Computed values

Al2AgPtLa [P4/nmm] / r2SCAN / number of 5d electrons per lanthanum atom in filled states 2.1 / occupied La 5d band center relative to the Fermi level -2.26 eV / number of 4f electrons per lanthanum atom in filled states 0.2 / occupied La 4f band center relative to the Fermi level -1.81 eV / number of 5d electrons per platinum atom in filled states 9.0 / occupied Pt 5d band center relative to the Fermi level -3.74 eV
Cu15PtNi4 [P4/mmm] / r2SCAN / interband ε2 at 0.5 eV 25 / interband ε2 at 0.75 eV 46 / interband ε2 at 1 eV 41 / interband ε2 at 1.25 eV 29 / interband ε2 at 1.5 eV 23 / interband ε2 at 2 eV 19
In3AuPd4Ba2 [P-4m2] / r2SCAN / unscreened Drude ħω_p 4.22 eV / smallest eigenvalue of the unscreened plasma frequency tensor 3.00 eV / lowest plasmon energy 9.35 eV / plasmonic figure of merit −ε′/ε″ at 633 nm 0.73 / total solar absorptance of an opaque surface 37 % / T_vis of a 10 nm film 42 %
BiTlCs2F6 [Fm-3m] / r2SCAN / number of 5p electrons per cesium atom in filled states 5.9 / occupied Cs 5p band center relative to the valence band maximum -8.24 eV / number of 6s electrons per thallium atom in filled states 1.9 / occupied Tl 6s band center relative to the valence band maximum -3.16 eV / number of 6p electrons per thallium atom in filled states 0.5 / occupied Tl 6p band center relative to the valence band maximum -4.81 eV
InAu2AsSe4 [P1] / r2SCAN+rVV10 / stiffness matrix element C45 1.7 GPa / stiffness matrix element C46 3.6 GPa / stiffness matrix element C56 -1.0 GPa
Al3Pt2La [C2/m] / r2SCAN / number of 5d electrons per lanthanum atom in filled states 2.1 / occupied La 5d band center relative to the Fermi level -2.63 eV / number of 4f electrons per lanthanum atom in filled states 0.2 / occupied La 4f band center relative to the Fermi level -2.06 eV / number of 5d electrons per platinum atom in filled states 9.0 / occupied Pt 5d band center relative to the Fermi level -3.99 eV
Al4AuPd3Y2 [P-4m2] / r2SCAN / ΔEf -0.86 eV per atom
Np2MnLiO8 [Cmmm] / r2SCAN shifted to the HSE06 gap / long-wavelength refractive index 2.33 / electronic contribution to the dielectric constant 5.43 / n(589 nm) 2.45 / optical birefringence (λ → ∞) 0.322 / birefringence at a wavelength of 589 nm 0.365 / absorption threshold for vertical transitions at α = 1 μm⁻¹ 2.94 eV